compound; space group; case; theory; result
anatase (TiO2); -; +2% biaxial strain in the (001) plane; r²SCAN; lowest zone-center optical phonon frequency (negative if imaginary) 128.5 cm⁻¹
AlB3N2As2; R3m, #160; -; PET-OMat-S (machine-learned potential); lowest zone-center optical phonon frequency (negative if imaginary) 114.2 cm⁻¹
cubic Rb2S; -; -2% biaxial strain in the (001) plane; GGA-PBE; "lowest zone-center optical phonon frequency (negative if imaginary) 79.41 cm⁻¹; average ε_∞ 3.200"
Ta3Ga; Cmmm; -; PET-OMat-S (machine-learned potential); lowest zone-center optical phonon frequency (negative if imaginary) 44.41 cm⁻¹
Pb2HfTaO6; Fm-3m, #225; -; MACE-MPA-0 (machine-learned potential); lowest zone-center optical phonon frequency (negative if imaginary) -91.19 cm⁻¹
ordered InP0.5As0.5; P-4m2, #115; -0.8% biaxial strain in the (110) plane; GFN1-xTB (tight binding); lowest zone-center optical phonon frequency (negative if imaginary) 30.34 cm⁻¹
Mg2HfZrO6; P4/mmm; -; MACE-MPA-0 (machine-learned potential); lowest zone-center optical phonon frequency (negative if imaginary) -235.0 cm⁻¹
Si6GeSn5; P3m1; -; GFN1-xTB (tight binding); lowest zone-center optical phonon frequency (negative if imaginary) 20.57 cm⁻¹
Ag3Al5; P4/mmm, #123; -; PET-OMAD-S (machine-learned potential); lowest zone-center optical phonon frequency (negative if imaginary) 41.73 cm⁻¹
Ba2HfTe4; I4/mmm, #139; -; PET-OMat-S (machine-learned potential); lowest zone-center optical phonon frequency (negative if imaginary) -28.84 cm⁻¹
MoSeTe; -; two-dimensional crystal, -1.2% biaxial strain in its plane; MACE-MPA-0 (machine-learned potential); lowest zone-center optical phonon frequency (negative if imaginary) 130.5 cm⁻¹
ordered Hg0.25Mg0.75S0.5Se0.5; Pmm2, #25; -; GGA-PBEsol; lowest zone-center optical phonon frequency (negative if imaginary) 30.21 cm⁻¹